Calculated properties

Compound	System	Functional	Remark	Activation energy E_a measured from the adsorbed state [eV]	Transition-state energy relative to the separated reactants [eV]	ΔE‡_rev (adsorbed products → TS) [eV]
low-cristobalite SiO2(101) carrying 4.9 single (Q³) SiOH groups per 100 Å²	reaction O-Si(NMe2)3* + H2O → O-Si(NMe2)2(OH)* + HNMe2 (co-reactant's ligand exchange; following O-H* + Si(NMe2)4 → O-Si(NMe2)3* + HNMe2; the grafted Si is bonded to one O of the surface), periodic cell with a 1.63 nm² cross section	HSE06-D3(BJ)//r²SCAN+rVV10 with a CCSD(T) cluster correction	r2SCAN+rVV10 missed its lab check on barriers	1.33	0.66	1.47